DFT results

crystal & symmetry & theory & result \\
\hline
BaCa$_2$Al$_2$Ge$_2$ & Immm & r2SCAN & distance between the nearest aluminum and germanium atoms 2.55 Å; distance between the nearest calcium and germanium atoms 3.07 Å; distance between the nearest barium and aluminum atoms 3.48 Å \\
LuAlO3 & Cmcm & r2SCAN & distance between the nearest aluminum and oxygen atoms 1.74 Å; distance between the nearest lutetium and oxygen atoms 2.19 Å \\
NaLiGeSe3 & Cmcm & r2SCAN+rVV10 & distance between the nearest germanium and selenium atoms 2.29 Å; distance between the nearest lithium and selenium atoms 2.75 Å; distance between the nearest sodium and selenium atoms 3.06 Å \\
Ca$_2$SCl$_2$ & R$\bar{3}$m & r2SCAN+rVV10 & distance between the nearest calcium and chlorine atoms 2.73 Å; distance between the nearest calcium and sulfur atoms 2.85 Å \\
TlPb$_2$BrCl$_4$ & C2/m & r2SCAN+rVV10 & distance between the nearest lead and chlorine atoms 2.89 Å; distance between the nearest thallium and chlorine atoms 3.11 Å; distance between the nearest lead and bromine atoms 3.29 Å \\
PdRu$_2$O$_6$ & P321 & r2SCAN & distance between the nearest ruthenium and oxygen atoms 1.92 Å; distance between the nearest palladium and oxygen atoms 2.01 Å \\
Li$_3$Ge$_2$Cl$_7$ & Cmc2$_1$ & r2SCAN & distance between the nearest lithium and chlorine atoms 2.37 Å; distance between the nearest germanium and chlorine atoms 2.38 Å \\
VNi$_9$Ga$_2$ & P4/mmm & r2SCAN & closest Ni–Ni contact distance 2.46 Å; distance between the nearest vanadium and nickel atoms 2.46 Å; distance between the nearest nickel and gallium atoms 2.48 Å \\